DFT results

an O vacancy near the interface of amorphous Al2O3 on amorphous InGaZn4O7 (1.0 Å into the amorphous InGaZn4O7 from interface 1, at a site bonded to 1 Al + 2 Ga + 1 Zn) was studied in HSE06 (remark: one site in one model; shallow levels aren't counted; a lower structure may be missing), where its stable charge across the gap of amorphous InGaZn4O7 equals 2 e.
an O vacancy near the interface of amorphous HfO2 on amorphous InGaZn4O7 (1.8 Å into the amorphous InGaZn4O7 from interface 1) was studied in HSE06 (remark: one site in one model; shallow levels aren't counted; a lower structure may be missing), where its stable charge across the gap of amorphous InGaZn4O7 equals 2 e.